DFT results

1. KSnH in P21/m: DFT-HSE06 formation energy -0.21 eV per atom
2. SnAl3Ga2Ba5 in P-6m2, #187: PET-MAD-S 1.6 (machine-learned potential) formation energy -0.56 eV per atom
3. ZnHgBe2TeSe3 in Cm, #8: DFT-PBEsol formation energy -0.42 eV per atom
4. Mo7TiN8 in P-6m2, #187: r²SCAN+SOC (remark: doubtful: it includes the strain energy of another functional's geometry) formation energy -0.65 eV per atom
5. NbVS5 in P21/m: r²SCAN+D3(BJ) formation energy -1.07 eV per atom
6. Ni3Sb in Pm-3m, #221: DFT-PBEsol formation energy -0.18 eV per atom [experimental value: Ni3Sb (δ, Pmmn): formation enthalpy -75.3 kJ/mol]
7. MnP-type PdSi: DFT-PBEsol formation energy -0.63 eV per atom [experimental value: formation enthalpy -57.7 kJ/mol (298 K)]
8. Ag2MgSiTe4 in I-42m, #121: DFT-PBEsol formation energy -0.22 eV per atom
9. VMoWSe6 in Cm, #8, 2D sheet, thickness 1 layer: BEEF-vdW (remark: doubtful: it includes the strain energy of another functional's geometry) formation energy -0.53 eV per atom
10. Ba2PdSe in R-3m: DFT-PBEsol formation energy -1.15 eV per atom
11. Ba3SiS4O in R3m, #160: DFT-HSE06 formation energy -2.07 eV per atom
12. MnTi2S6 in C2/m, #12: DFT-HSE06 (remark: doubtful: it includes the strain energy of another functional's geometry) formation energy -1.15 eV per atom
13. WReSe4 in Pmmn: rVV10 formation energy -0.25 eV per atom
14. In7Te10 in R32, #155: DFT-HSE06 (remark: doubtful: it includes the strain energy of another functional's geometry) formation energy -0.44 eV per atom
15. AlGa2CuSr in I-4m2, #119: DFT-r2SCAN formation energy -0.40 eV per atom
16. Ga2ZnPdSc4 in R-3m, #166: DFT (LDA) (remark: doubtful: it includes the strain energy of another functional's geometry) formation energy -0.67 eV per atom